Computed values

compound & space group & theory & shear modulus G [GPa] & tensile modulus [GPa] \\
\hline
Co5Ni3 & Cmmm, no. 65 & DFT-r2SCAN & 73 & 197 \\
BeAl2SiN4 & Pmn2_1, no. 31 & DFT-r2SCAN & 149 & 364 \\
CsPbLaF6 & P3 & DFT-r2SCAN & 21 & 55 \\
Ca3Al2Ge2 & Immm, no. 71 & DFT-r2SCAN & 38 & 91 \\
YInS3 & P212121 & DFT-r2SCAN & 27 & 72 \\
Er3InN & Pm-3m, no. 221 & DFT-r2SCAN & 76 & 181 \\
Ag2GeO3 & P2_12_12_1, no. 19 & DFT-r2SCAN & 17 & 49 \\
ScFe6Al6 & Immm & DFT-r2SCAN & 89 & 217 \\
Li2Ca3Zn2P4 & P-3m1, no. 164 & r2SCAN+rVV10 & 48 & 116 \\
YPd3S4 & Pm-3n & DFT-r2SCAN & 29 & 80 \\
Bi2OSe2 & C2/m, no. 12 & r2SCAN+rVV10 & 16 & 41 \\
DyMoC2 & Pnma & DFT-r2SCAN & 114 & 289 \\
PrZnSbO & P4/nmm, no. 129 & r2SCAN+rVV10 & 29 & 77 \\
Th3In & Pm-3m & DFT-r2SCAN & 37 & 93 \\
Fe2O(PO4) & C2/c & r2SCAN+U & 69 & 183 \\
FeN & F-43m & DFT-r2SCAN & 61 & 163 \\